DFT results

When a W_{C} center in 4H-carborundum (substitutional site 2b, coordination number 4 with Si ligands, mean bond length at the site 1.88 Å) is calculated with HSE06, the shortest W–Si bond length, q = 0 is 2.21 angstrom, the off-centre displacement of the W atom at charge 0 is 1.07 angstrom, the shortest W–Si bond length, q = -1 is 2.25 angstrom and the off-centre displacement of the W atom at charge -1 is 1.09 angstrom.